Computed values

crystal, case, theory, remark, min. Hf-O bond distance [Å], distance from Hf to its farthest bonded O neighbor [Å], interatomic distance between bonded Hf and F atoms [Å], interatomic distance of the Hf-N bond (substrate to adsorbate) [Å]
amorphous HfO2 with 6.7 F per nm², "surface Hf atom (bonded to 5 O and F, and to N of the adsorbate; 3.4 Å below the adsorbate-free surface's top heavy atom) beside intact adsorbed trisilylamine, coverage 0.84 per nm²", r²SCAN+rVV10, "one small patch, and a learned potential made the glass; the surface is metastable, as it has a lower form", 1.98, 2.44, 2.07, 2.54